DFT results

AlLuNb2O8 (Cm, No. 8) was studied in r2SCAN meta-GGA, where its electron effective mass equals 1.25 electron masses.
Cl6Na2Pb (P-3m1, No. 164) was studied in HSE06 hybrid DFT, where its lowest optical phonon at the zone centre (negative if imaginary) equals -63.68 cm⁻¹.
Within HSE06 hybrid DFT, WNbRuNi (P-1) is found to have a volume of 14.2 Å³ per atom.
Within r2SCAN meta-GGA, FrHPt (Cmcm, No. 63) is found to have a density of 8.486 g/cm³, a mean distance to the nearest neighbour of 2.200 Å, a lattice constant a of 6.228 Å, a lattice constant b of 9.717 Å, a lattice constant c of 5.421 Å and a mean distance from the Pt site to its 2 nearest neighbours of 1.718 Å.
Within BEEF-vdW, BRh (I41md, No. 109) is found to have a resistivity times mean free path, ρλ (in the basal plane) of 18.05 10⁻¹⁶ Ω m² and a resistivity times mean free path, ρλ (along c) of 19.53 10⁻¹⁶ Ω m².
Within SG4, VPd5Zn (P4/mmm) is found to have a formation energy of -0.24 eV per atom.
Within HSE06 hybrid DFT, Al2AsGa2N3 (P3m1, No. 156) (+1% biaxial strain in the (0001) plane) is found to have a volume of 13.4 Å³ per atom.
B2Al2PAs3 (Cm) was studied in DFT-LDA, where its volume equals 17.1 Å³ per atom.
Within DFT (PBEsol), NbTa4 (R-3m, No. 166) is found to have an elastic constant C33 of 292.9 GPa, an elastic constant C44 of 65.18 GPa, a Poisson's ratio (Hill average) of 0.355, a longitudinal speed of sound in a polycrystal of 4.342 km/s, a transverse speed of sound in a polycrystal of 2.059 km/s and an elastic Debye temperature of 265.0 K.
Within r2SCAN meta-GGA, Ag2BaPd (R-3m, No. 166) is found to have a lattice constant a of 4.683 Å, a lattice constant c of 16.45 Å, a density of 7.327 g/cm³ and a mean distance to the nearest neighbour of 2.867 Å.
ZrTaV10 (C2/m) was studied in DFT-LDA (remark: doubtful: it includes the strain energy of another functional's geometry), where its formation energy equals 0.11 eV per atom.
BaHf2O6Pb (Imm2, No. 44) was studied in r²SCAN+rVV10, where its volume equals 14.3 Å³ per atom.
Within r²SCAN+SOC, Ge2NbTaZr2 (Immm, No. 71) is found to have a density of states within about 0.2 eV of the Fermi level of 0.456 states/eV per atom.
Within optB86b-vdW, As3B4P (Cm, No. 8) is found to have a volume of 13.3 Å³ per atom.
Within r2SCAN meta-GGA, MoRu2Ta4W (Amm2, No. 38) is found to have a formation energy of -0.37 eV per atom.
Cs2I4Mg (I4/mmm, No. 139) was studied in PBEsol+D3(BJ), where its volume equals 42.0 Å³ per atom.